Simulation summary

LDA on r2SCAN geometries predicts that slip along [100] on the (001) plane of cobalt disilicide [Fm$\bar{3}$m] (slip between atomic layers 1.29 Å apart, 3% compression along the plane normal, energies as enthalpies at fixed normal stress) (remark: not checked against measurements) has an unstable stacking-fault energy, relaxed only along the normal of 2339 mJ/m².